First-principles data

## CuMn$_{4}$GaSe$_{8}$ (I$\bar{4}$m2), neutral point defect V$_{Se}$ (next to 1 Cu and 3 Mn), supercell size: 28 atoms
HSE06 results
N(E) within ~0.4 eV of E$_{F}$: 0.232 states/eV per atom
degree of spin polarisation around E$_{F}$: 94.40 %
total spin moment per cell: 33.97 μB
largest local magnetic moment (spin contribution): 4.283 μB

## Ag$_{2}$Cu$_{7}$Al$_{3}$ (Imm2), neutral point defect V$_{Cu}$ (site 2 of 4), supercell size: 36 atoms
HSEsol results
N(E) within ~0.4 eV of E$_{F}$: 0.221 states/eV per atom

## Sr$_{3}$Ca$_{4}$Zn (P4/mmm), neutral point defect Ca$_{Sr}$ (site 2 of 2), supercell size: 32 atoms
HSE06 results
N(E) within ~0.4 eV of E$_{F}$: 0.929 states/eV per atom

## B2 ScZn (Pm$\bar{3}$m)
PBEsol results
N(E) within ~0.4 eV of E$_{F}$: 0.866 states/eV per atom

## TiCu$_{3}$S$_{4}$ (P$\bar{4}$3m), point defect Se$_{S}$, 1 of 16 replaced
PBEsol results
N(E) within ~0.4 eV of E$_{F}$: 0.691 states/eV per atom

## NbAu$_{2}$ (P6/mmm), point defect Sn$_{Au}$, 1 of 18 replaced
v2-sregTM results
N(E) within ~0.4 eV of E$_{F}$: 0.608 states/eV per atom

## V$_{2}$TiMoS$_{8}$ (Pmm2)
r2SCAN+D3(BJ) results
N(E) within ~0.4 eV of E$_{F}$: 0.375 states/eV per atom
degree of spin polarisation around E$_{F}$: 21.81 %
largest local magnetic moment (spin contribution): 0.889 μB

## Co3Ga2Ge2 (C2/m)
SOGGA results
N(E) within ~0.4 eV of E$_{F}$: 0.568 states/eV per atom

## Fe3Co5 (P4mm)
r2SCAN+rVV10 results
N(E) within ~0.4 eV of E$_{F}$: 0.662 states/eV per atom
degree of spin polarisation around E$_{F}$: -59.78 %
largest local magnetic moment (spin contribution): 3.028 μB

## Pt6ZnSb (P4/mmm)
r2SCAN+SOC results
N(E) within ~0.4 eV of E$_{F}$: 0.458 states/eV per atom

## Heusler NbRu$_{2}$Al, point defect Bi$_{Nb}$, 12.5% Bi-doped
SG4 results
N(E) within ~0.4 eV of E$_{F}$: 0.108 states/eV per atom

## Mg$_{5}$Pt$_{20}$Zn$_{13}$Sn$_{2}$ (C2/m), dopant pair: middle
HSE12 results
N(E) within ~0.4 eV of E$_{F}$: 0.171 states/eV per atom

## IrWO5 (Amm2), N substituting for O (next to 2 Ir and 1 W), 1 in 20
HSE06 results
N(E) within ~0.4 eV of E$_{F}$: 0.184 states/eV per atom

## Sc$_{2}$Fe$_{3}$Ir (R$\bar{3}$m)
optB88-vdW results
N(E) within ~0.4 eV of E$_{F}$: 0.902 states/eV per atom
degree of spin polarisation around E$_{F}$: -13.81 %
largest local magnetic moment (spin contribution): 1.768 μB

## V12AlSn3 (Fm-3)
r2SCAN results
N(E) within ~0.4 eV of E$_{F}$: 1.202 states/eV per atom
excess enthalpy over a mechanical mixture of Pm$\bar{3}$n V$_{3}$Sn and Pm$\bar{3}$n V$_{3}$Al: -6.280 meV atom⁻¹

## AlGe$_{13}$C$_{2}$ (Cm), close dopant pair
PBEsol results
N(E) within ~0.4 eV of E$_{F}$: 0.156 states/eV per atom
E$_{int}$ of the pair (< 0 for attraction): 0.624 eV